{"compound": "amorphous SiO2 with a surface OH density of 4.1 nm⁻²", "system": "N atom (in C4H12NSi; bonded to H, C and Si; accepting an H bond from O) of the adsorbed product of the step O-H* + SiH2(NHtBu)2 → O-SiH2(NHtBu)* + tBuNH2, θ = 0.69 nm⁻²", "method": "HSE06 ΔSCF on r2SCAN+rVV10 geometries", "remark": "its lab check passed, but had no case like this; one small patch, and a learned potential made the glass; the surface is metastable, as it has a lower form; the product may have lower forms", "N 1s XPS binding energy referred to the vacuum level of the surface before adsorption and calibrated to a single measured peak [eV]": 404.29}
{"compound": "O vacancy close to the interface between Al2O3 and the cation-terminated (001) surface of In0.5Ga0.5As", "system": "0.1 Å into the In0.5Ga0.5As from interface 1, the upper cation-terminated (001) face of In0.5Ga0.5As against Al2O3, total charge 0, reaction: the O vacancy + H2 → 2 H on its cations", "method": "HSE06 hybrid DFT", "remark": "one path at one site in one model; an end point may not be fully relaxed; not checked against measurements", "initial-state energy relative to the isolated neutral site and gas-phase H2 [eV]": 0.09, "E_TS relative to neutral site + H2(g) [eV]": 2.11, "E_FS relative to neutral site + H2(g) [eV]": 1.28}
{"compound": "low-density a-InGaZnO4 model with ρ = 5.53 g·cm⁻³", "system": "Zn atom (bonded to 5 O; 3.82 Å from the defect) at an O vacancy (charge 0; the missing O was bonded to 2 In and 1 Ga; nearest metals In at 1.5 Å, Ga at 1.7 Å, In at 2.5 Å, Zn at 3.2 Å and In at 3.5 Å)", "method": "LAK on r2SCAN geometries", "remark": "such values missed their lab check; a learned potential made the glass", "C_Q(⁶⁷Zn) [MHz]": 23.1}
{"compound": "clean Cu(111) surface", "system": "surface Cu atom (bonded to 9 Cu, and to B of the adsorbate; 0.1 Å above the adsorbate-free surface's top heavy atom; one of 3 alike) beside reacted BBr3 (split into BBr2 (on Cu) and Br (on Cu)), θ = 1.14 nm⁻²", "method": "r2SCAN ΔSCF on r2SCAN+rVV10 geometries", "remark": "its lab check passed, but had no case like this; other products may be lower", "Cu 2p3/2 core-level binding energy (CLBE, Fermi-level reference, aligned to one measured peak) [eV]": 932.83, "Cu 2p3/2 CLS relative to the substrate component [eV]": 0.03, "initial-state contribution to the substrate-referenced copper 2p3/2 binding-energy shift [eV]": 0.07, "final-state contribution to the Cu 2p3/2 core-level shift relative to the substrate peak [eV]": -0.04}
{"compound": "OH-terminated amorphous HfO2 (6.7 OH nm⁻²)", "system": "HfI4 adsorbed on a full inhibitor layer of aniline (bound by aniline + OH* → C6H6N* + H2O; 4.2 per nm²), 10 Pa gas pressure, 1.19 nm² cell", "method": "transition-state theory on ωB97M-V//r2SCAN+rVV10", "remark": "not checked against measurements; one patch of a glass that a learned potential made; with estimated vibrations", "lg θ_eq for molecular adsorption at 250 °C, with no reactions considered": -8.0}
{"compound": "supported Mo_3 cluster on (2×1) Si(100) with a non-alternating NH2/H termination (one of each per dimer, NH2 on one side of the row only)", "system": "lowest energy found, reactions with the surface allowed", "method": "r2SCAN+rVV10", "remark": "this method missed its lab check; may include a change of the surface itself; an atom lies within the surface; includes the cost of raising sunken adatoms to the surface; it reacts with the surface, and a lower structure may well be missing", "energy gain per atom on clustering of isolated adatoms (positive if clustering is favourable) [eV]": 0.76}
{"compound": "gas-phase reaction SiCl4 + NH3 → SiCl3(NH2) + HCl", "method": "transition-state theory on ωB97M-V//PBE0-D3(BJ)", "remark": "not checked against measurements; the barrier from the reactants' complex may be much higher", "log10 of the pseudo-first-order rate constant in s⁻¹ at 100 Pa of co-reactant and 200 °C": -5.3, "log10 of the pseudo-first-order rate constant in s⁻¹ at 100 Pa of co-reactant and 300 °C": -3.9, "log10 of the pseudo-first-order rate constant in s⁻¹ at 100 Pa of co-reactant and 400 °C": -2.9}
{"compound": "amorphous InGaO_x (In/Ga = 1/2)", "system": "O atom (bonded to 1 In and 2 Ga at 1.87 to 2.16 Å), quenched sample no. 1, free of defects", "method": "HSE06 on r2SCAN geometries", "remark": "such values missed their lab check; a learned potential made the glass", "¹⁷O C_Q [MHz]": 3.00}